Simulation summary

1. clean W(110), reaction [C6H6N]* + WF6 → F* + [C6H6N]WF5* at a full inhibitor layer of aniline (bound by aniline → C6H6N* + ½ H2; 2.7 per nm²), 1.48 nm² cell, gas at 10 Pa: transition-state theory on optB88-vdW//r²SCAN+rVV10 (remark: not checked against measurements; from a constrained structure, not a true saddle; with estimated vibrations) log10 of the backward rate constant (s⁻¹) at 400 °C 5.8
2. TiN(100) (clean surface), reaction [CH2O3S]H* + RuO4 → [CH2O3S]ORuO2(OH)* at a full inhibitor layer of methanesulfonic acid (bound by MeSO3H → CH3SO3* + ½ H2; 5.6 per nm²), 1.78 nm² cell, gas at 10 Pa: transition-state theory on r²SCAN+rVV10 (remark: not checked against measurements; an unconfirmed saddle; its electronic state is in doubt; with estimated vibrations) log10 of the backward rate constant (s⁻¹) at 250 °C -5.1, log10 of the reactive uptake coefficient at 250 °C -14.0
3. amorphous Al2O3 with 7.2 OH per 100 Å² of surface, reaction O-H* + MoO2Cl2 → O-MoO2Cl* + HCl at a full inhibitor layer of pinacolborane (bound by HBpin + H* → BC6H12O2* + H2; 2.7 per nm²), less one molecule per cell,, 1.11 nm² cell, gas at 10 Pa: transition-state theory on optB88-vdW//r²SCAN+rVV10 (remark: not checked against measurements; one patch of a glass that a learned potential made; other bonds change too; the slab has a lower form; with estimated vibrations) log10 of the backward rate constant (s⁻¹) at 400 °C 5.1, Ea for desorption of the gaseous product (Arrhenius, 400 °C) 0.77 eV, log10(k_des/s⁻¹) of the gaseous product at 400 °C 10.3
4. clean Cu(111), reaction C4H7O2* + H2O → nPrCOOH + OH* at a full inhibitor layer of butanoic acid (bound by nPrCOOH → C4H7O2* + ½ H2; 6.1 per nm²), 1.48 nm² cell, gas at 10 Pa: transition-state theory on optB88-vdW//r²SCAN+rVV10 (remark: r2SCAN+rVV10 missed its lab check on layers' densities and losses; a higher saddle may lie on the way; a lower path may exist; may be too slow, as its settled product isn't used) log10 of the backward rate constant (s⁻¹) at 250 °C 7.4, log10 of the reactive uptake coefficient at 250 °C -8.1
5. clean Ru(0001), reaction C2F3O2* → C2F3O* + O* at a full inhibitor layer of CF3COOH (bound by CF3COOH → C2O2F3* + ½ H2; 6.3 per nm²), 1.57 nm² cell: transition-state theory on rev-vdW-DF2//r²SCAN+rVV10 (remark: r2SCAN+rVV10 missed its lab check on layers' densities and losses; the products may lie far above their lowest places; with estimated vibrations) log10 of the backward rate constant (s⁻¹) at 250 °C 9.2
6. amorphous HfO2 with 6.7 OH per 100 Å² of surface, reaction O-H* + Hf(OiPr)4 → O-Hf(OiPr)3* + iPrOH (Hf(OiPr)4 = tetraisopropoxohafnium) at a full inhibitor layer of bis(dimethylamino)dimethylsilane (bound by SiMe2(NMe2)2 + H* → SiC4H12N* + C2H7N; 1.7 per nm²), 1.19 nm² cell, gas at 10 Pa: transition-state theory on optB88-vdW//r²SCAN+rVV10 (remark: not checked against measurements; a surface atom is drawn up, over an unknown barrier; from a constrained structure, not a true saddle; one patch of a glass that a learned potential made; the top may be a constrained point on the way into the layer; with estimated vibrations) log10 of the backward rate constant (s⁻¹) at 250 °C 8.9, log10 of the reactive uptake coefficient at 250 °C -8.4
7. clean C54-TiSi2(001) surface, reaction C5H13O2Si* → C3H7* + C2H6O2Si* at a full inhibitor layer of trimethoxy(propyl)silane (bound by Si(nPr)(OMe)3 → SiC5H13O2* + CH3O*; 1.3 per nm²), 1.57 nm² cell: transition-state theory on rev-vdW-DF2//r²SCAN+rVV10 (remark: r2SCAN+rVV10 missed its lab check on layers' densities and losses; other bonds change too; the products may lie far above their lowest places; the slab has a lower form; with estimated vibrations) log10 of the backward rate constant (s⁻¹) at 250 °C 5.4
8. bare Mo(110), reaction Mo(CO)6 → Mo(CO)5* + CO* at a full inhibitor layer of iodoethane (bound by EtI → C2H5* + I*; 2.6 per nm²), less one molecule per cell,, 1.54 nm² cell, gas at 10 Pa: transition-state theory on rev-vdW-DF2//r²SCAN+rVV10 (remark: not checked against measurements; from a constrained structure, not a true saddle; other bonds change too; the inhibitors move aside, over an unknown barrier; the rate leaves out the wait in a deeper state, so may be far too fast; the top is only an upper limit; the top may be a constrained point on the way into the layer; with estimated vibrations) log10 of the backward rate constant (s⁻¹) at 250 °C -11.1, log10 of the reactive uptake coefficient at 250 °C 0.0